DFT results

compound; space group; functional; L* (CIELAB colour); a* coordinate in CIELAB color space; b* coordinate in CIELAB colour space; CIELAB chroma
AlAg2BaTe4; I-42m, tetragonal; r2SCAN+rVV10; 56; 1; -8; 8